Calculated properties

HCHO* dissociation to CH2* and O* on the Rh(111) surface with 1.9 preadsorbed EtCp ligands per nm², A = 1.57 nm² | optB88-vdW//rev-vdW-DF2 (remark: the same calculation in rev-vdW-DF2 missed its lab check on clean surfaces' barriers) | activation energy (Ea) relative to the adsorbed reactant state 1.02 eV | reverse Ea relative to isolated adsorbed products 1.10 eV
reaction Ni(CH2CHCH2)(Cp)* → Ni(CH2CHCH)(Cp)* + H* on Al/Ni-terminated NiAl(110) precovered with 3.0 (Cp) per nm², A = 1.64 nm² | rev-vdW-DF2 (remark: this method missed its lab check on clean surfaces' barriers; the barrier may be too high, as the path starts above the reactants' lowest state) | activation energy (Ea) relative to the adsorbed reactant state 1.68 eV | Ea,app (from the gas-phase reactant) 1.14 eV
the reaction TiCpCl3* → TiCpCl2* + Cl* on Si-terminated C54-TiSi2(111) precovered with 13.9 H per nm², 1.36 nm² cell | RPBE//rev-vdW-DF2 (remark: the surface itself rearranges; may include a further rebuilding of the surface; the reactant is unbound in this method, so this means little) | activation energy (Ea) relative to the adsorbed reactant state 1.33 eV
N2H4* → 2 NH2* on acac-precovered Ir(111) (3.1 acac/nm²), 1.61 nm² cell, acac: acetylacetonate | optB88-vdW//rev-vdW-DF2 (remark: the same calculation in rev-vdW-DF2 missed its lab check on clean surfaces' barriers; the layer rearranges into a higher form than its reference, and a lower one may exist; the layer has a lower arrangement that the search missed; the search may have missed a lower arrangement of the layer) | activation energy (Ea) relative to the adsorbed reactant state 0.60 eV
RuCl4* → RuCl3* + Cl* on Ru(0001) precovered with 5.9 CH3/nm², A = 1.02 nm² | RPBE//rev-vdW-DF2 (remark: the saddle has no imaginary mode on a rigid slab; the layer rearranges into a higher form than its reference, and a lower one may exist) | activation energy (Ea) relative to the adsorbed reactant state 0.24 eV | Ea,app (from the gas-phase reactant) -1.67 eV | change in transition-state energy from the clean surface, with both energies relative to the gas 1.96 eV
the reaction cyclo[C(CHO)CHCHCHCH]* → cyclo[C(CO)CHCHCHCH]* + H* on Pt(111) | optB88-vdW//rev-vdW-DF2 (remark: the same calculation in rev-vdW-DF2 missed its lab check) | activation energy (Ea) relative to the adsorbed reactant state 0.57 eV
the reaction CHCN* → CH* + CN* on Ni/Si-terminated NiSi(010) (axes b < a < c) | rev-vdW-DF2 (remark: this method missed its lab check) | activation energy (Ea) relative to the adsorbed reactant state 1.00 eV
reaction Mo(CH2CHCH2)Cp(CO)2* → Mo(CH2CHCH2)(CO)2* + (Cp)* on Mo(110) precovered with 11.4 O per nm², A = 1.75 nm² | r2SCAN+rVV10//rev-vdW-DF2 (remark: the same calculation in rev-vdW-DF2 missed its lab check on clean surfaces' barriers; the layer rearranges into a higher form than its reference, and a lower one may exist; the layer has a lower arrangement that the search missed; a lower path may have been missed; only an estimate, as no saddle converged; DFT didn't follow the whole path) | activation energy (Ea) relative to the adsorbed reactant state 3.43 eV
surface step CHCHCHCHC* → CHCHCHC* + CH* on aluminum/copper-terminated η2-CuAl(001), cell axes b < c < a | r2SCAN+rVV10//rev-vdW-DF2 (remark: the same calculation in rev-vdW-DF2 missed its lab check) | activation energy (Ea) relative to the adsorbed reactant state 1.64 eV
splitting of an AlI adsorbate into aluminum and iodine adatoms on the Ni2Al3(10-11) face terminated by its aluminum layer | optB88-vdW//rev-vdW-DF2 (remark: the same calculation in rev-vdW-DF2 missed its lab check) | activation energy (Ea) relative to the adsorbed reactant state 0.17 eV | Ea,app (from the gas-phase reactant) -2.14 eV
dissociation of adsorbed SiCl4 into adsorbed SiCl3 and Cl on the Br-covered, Si-terminated TaSi2(10-12) surface (6.5 Br nm⁻²), A = 1.53 nm² | rev-vdW-DF2 (remark: this method missed its lab check on clean surfaces' barriers; the barrier may be too high, as the path starts above the reactants' lowest state; the layer rearranges into a higher form than its reference, and a lower one may exist; DFT didn't follow the whole path) | activation energy (Ea) relative to the adsorbed reactant state 2.22 eV | Ea,app (from the gas-phase reactant) 1.87 eV | change in transition-state energy from the clean surface, with both energies relative to the gas 1.79 eV
AlH(CH3)2(ads) → Al(CH3)2(ads) + H(ads) on θ-CuAl2(001) (Al termination, Cl precoverage 9.6 nm⁻²), A = 1.46 nm² | RPBE//rev-vdW-DF2 (remark: the surface itself rearranges; the layer rearranges into a higher form than its reference, and a lower one may exist; the layer has a lower arrangement that the search missed; may include a further rebuilding of the surface) | activation energy (Ea) relative to the adsorbed reactant state 0.24 eV